| compound | space group | case | functional | remark | result |
|---|---|---|---|---|---|
| Hf₅CN₄ (110) | I4/mmm | d_slab = 9.0 Å | LDA (VWN) | doubtful: it includes the strain energy of another functional's geometry | surface energy γ 1.92 J/m2 |
| calcium silver sulfide CaAg₂S₂ | P3̄m1 | - | GGA-PBEsol | - | theoretical lowest direct band-gap energy E_dir 0.773 eV |